Simulation summary

At the DFT-r2SCAN level, Ga4Pt3Sr [P4/mmm, No. 123] shows an absolute value of the nuclear quadrupole coupling constant of gallium of 5.68 MHz and a highest zero-field quadrupole resonance frequency of the Ga nuclei of 2.88 MHz.